* CaYbAs (I4/mmm): r2SCAN net magnetic moment μ 0.02 Bohr magnetons per atom